DFT results

According to PBEsol, Ca3PdGa3Ge2 (P-62m) (+2% biaxial strain in the (0001) plane) has a density of states N(E) averaged over approximately E_F ± 0.2 eV of 0.298 states/eV per atom, an elastic strain energy of 5.333 meV/atom and a ⟨σ_∥⟩ (tension positive) of 2.368 GPa.
At the PET-OMat-S+D3(BJ) (machine-learned potential) level, Cs5AgAs2 (R-3m) shows an elastic tensor component C44 of 4.07 GPa, a Hill-averaged Poisson ratio of 0.317, a polycrystalline longitudinal sound velocity of 2.208 km s⁻¹, a transverse acoustic velocity v_T in polycrystalline form of 1.144 km s⁻¹ and a θ_D from elastic constants of 111.6 K.
At the MS-PBEl level, Rb2AgBr7 (I4/mmm, tetragonal) shows an electron band mass of 0.34 mₑ.
At the PBEsol level, Co2PtAl4 (R-3m, rhombohedral) shows a density of states N(E) averaged over approximately E_F ± 0.2 eV of 0.386 states/eV per atom, a Hill-averaged shear modulus G_H of 96.30 GPa, an isotropic Young's modulus in the Voigt–Reuss–Hill (VRH) scheme of 241.3 GPa, an elastic tensor component C11 of 306.5 GPa, an elastic tensor component C12 of 102.2 GPa and an elastic tensor component C13 of 93.09 GPa.
At the EV93 level, Fe5Ge2 (Ibam, orthorhombic) shows a magnetic moment per atom of 1.42 μB/atom.
At the mTASK level, Co2InAg3Cu4 (Amm2) shows a density of states N(E) averaged over approximately E_F ± 0.2 eV of 0.398 states/eV per atom, a DOS spin polarization near E_F of -29.89 % and a largest single-site spin moment (m_max) of 2.068 Bohr magnetons.
At the PBEsol level, CuNiAl12 (R-3, rhombohedral) (under uniaxial strain of -1.5% in the [11-20] direction) shows an average volume per atom of 15.0 A^3/atom.
According to GFN1-xTB (tight binding), TiC (titanium carbide) (P6_3/mmc, hexagonal) has a bulk modulus of 217 GPa. Measurements on TiC (Fm-3m) find a bulk modulus of 247 GPa (initial value from lattice parameter compression, shock-based marker pressure scale, high-pressure X-ray diffraction).